Q: What does rev-vdW-DF2//r2SCAN+rVV10 give for the etch step (*NH)(*O)2SiF + HCl(g) → (*NH)(*O)SiClF + *OH (HCl breaking the Si-O back bond; NH in place of one of the site's O neighbours) on α-cristobalite SiO₂(101) surface with 4.9 single silanols/nm² (1.63 nm² surface cell) (remark: r2SCAN+rVV10 missed its lab check on barriers)?
A: The reaction barrier measured from the adsorbed initial state is 1.43 eV, the E_TS (relative to separated reactants) is 1.10 eV and the energy barrier for the reverse reaction is 0.29 eV.

Task: estimate the rev-vdW-DF2//r2SCAN+rVV10 result for the etch step (*N)SiF3 + HF(g) + HF(g) → *NH + HF(g) + SiF4(g) (HF breaking the last Si-N back bond, with a second HF as the proton's relay; once the site has reacted with 2 HF) on amorphous Si3N4 with 4.3 NH2 and 4.3 NH per nm² (at a site where one Si atom starts bonded to F at 1.58, F at 1.58, F at 1.58, N at 1.67 Å, 1.16 nm² cell) (remark: r2SCAN+rVV10 missed its lab check on barriers; a higher saddle may lie on the way; its edge-sharing tetrahedra may be unusually reactive; one patch of a glass that a learned potential made; one site of one small amorphous model; the surface is metastable, as it has a lower form).
Answer: reaction barrier with respect to the adsorbed reactant 1.40 eV, E_TS relative to the separated reactants -0.26 eV, E_a,rev (from the adsorbed products) 0.80 eV and overall activation barrier including product desorption (maximum energy increase from any state to a subsequent one) 1.50 eV

Q: What does rev-vdW-DF2//r2SCAN+rVV10 give for the etch step (*Ge)3Ge(OCH3) + H2O(g) → (*Ge)2Ge(OCH3)(OH) + *GeH (H2O breaking the Ge-Ge back bond) on (111) surface of germanium with every outermost atom terminated by a single hydrogen atom (1.25 nm² surface cell) (remark: r2SCAN+rVV10 missed its lab check on barriers)?
A: The reaction barrier measured from the adsorbed initial state is 2.06 eV, the E_TS (relative to separated reactants) is 1.74 eV and the energy barrier for the reverse reaction is 0.94 eV.

Task: estimate the RPBE//r2SCAN+rVV10 result for the etch step I(g) → I (on its neighbour Si), with the surface's Si-Si (the named bond) parted, and Si-H formed (the first reaction of I• near the Si-Si dimer bond of (*Si)2(*SiH)SiI) on (2×1) Si(100) with H on every dimer atom, one each (1.18 nm² surface cell) (remark: r2SCAN+rVV10 missed its lab check on barriers; a barrierless path may exist; another bond may react more easily; its electronic state is in doubt; semilocal DFT tends to lower or remove radicals' barriers; the etchant has already bound at the start; the saddle may be that of another motion).
Answer: reaction barrier with respect to the adsorbed reactant 0.08 eV and largest cumulative energy rise between any state and a later one on the reaction pathway 0.08 eV